Calculated properties

- AgKSiF6 (F-43m): PBE+D3(BJ) Poisson's ratio (Hill average) 0.368, longitudinal speed of sound in a polycrystal 4.469 km/s, transverse speed of sound in a polycrystal 2.041 km/s, elastic Debye temperature 271.8 K